Computed values

r2SCAN+rVV10 gives a neutral Al atom on Ga's site in clean GaSb(110) (1.58 nm² cell) an average aluminum–host bond length in the first atomic layer of the surface of 2.64 angstrom, an average aluminum–host bond length (aluminum in the second atomic layer) of 2.68 angstrom, an average bond distance ⟨r⟩ to the surrounding host atoms for Al in the third atomic plane of 2.66 angstrom, a mean Al–host nearest-neighbor distance in the fourth atomic layer of 2.66 angstrom and an average Al–host bond length for Al in the sixth atomic layer of 2.66 angstrom.